Computed values

Task: estimate the r2SCAN+rVV10 result for a supported cluster of 3 magnesium atoms on bare β-Si3N4(0001) (prior to any reaction with the substrate) (remark: this method missed its lab check; an atom lies within the surface; the surface is metastable, as it has a lower form).
Answer: energy of the heaped or upright form relative to the flat-lying form 1.13 eV